{"formula": "bond-breaking step HCOOH* → HCO* + OH* on Ru(10-15) with a pre-adsorbed (Cp) layer of 1.8 nm⁻²", "case": "slab cell with a surface area of 1.69 nm²", "xc": "r2SCAN+rVV10//rev-vdW-DF2", "remark": "the same calculation in rev-vdW-DF2 missed its lab check on clean surfaces' barriers; any barrier to entering the layer is left out", "transition-state energy relative to the gas-phase reactant [eV]": -0.98}
{"formula": "monoclinic HfO2", "case": "Cu–S defect pair (Cu_i–S_O), charge +2, spin 1/2, on the O site with 3 Hf at a mean 2.08 Å, about C1 symmetry, nucleus: Cu with 3 O at 1.91 to 1.95 Å, 1 S at 2.25 Å and 2 Hf at 2.60 to 2.61 Å, part of the defect and with the most spin", "xc": "PBEsol on HSE06 geometries", "remark": "not checked against measurements", "⁶³Cu quadrupole coupling constant CQ [MHz]": -14.6}
{"formula": "short-circuited IrAl(001)/Zn0.67Mg0.33O(0001)/IrAl(001) capacitor with a wurtzite film and Ir-terminated electrodes", "case": "8 cation planes thick, ordered alloy with zigzag chains of the rarer cation, CsCl-type IrAl strained to fit the film, abrupt single-domain model, at the interface that the polarization points toward", "xc": "r2SCAN+rVV10", "remark": "not checked against measurements; the electrode is strained by up to 6.2%", "areal density of contacts between zinc in the film and iridium in the electrode [per nm²]": 20.8, "shortest Zn(film)–Ir(electrode) distance [Å]": 2.61, "avg. contact length, film Zn to electrode Ir [Å]": 2.78, "areal density of contacts between magnesium in the film and iridium in the electrode [per nm²]": 9.8, "shortest Mg(film)–Ir(electrode) distance [Å]": 2.77, "avg. contact length, film Mg to electrode Ir [Å]": 2.93}
{"formula": "GaN(10-10) with one F on each top Ga and one H on each top N", "case": "recoil ejection of GaF from the surface, 11.17 eV center-of-mass recoil of GaF along the outward normal, with its Ga atom 1.60 Å below the highest atom and 3 Ga-N bonds to the substrate, cell area 0.99 nm², T = 0 K, one trajectory", "xc": "r2SCAN molecular dynamics", "outward z-displacement of GaF at time 11.8 fs [Å]": 0.570, "outward z-displacement of GaF at time 22.3 fs [Å]": 1.02, "outward z-displacement of GaF at time 35.8 fs [Å]": 1.51, "outward z-displacement of GaF at time 53.8 fs [Å]": 2.02, "outward z-displacement of GaF at time 77.8 fs [Å]": 2.51, "outward z-displacement of GaF at time 115.3 fs [Å]": 3.02}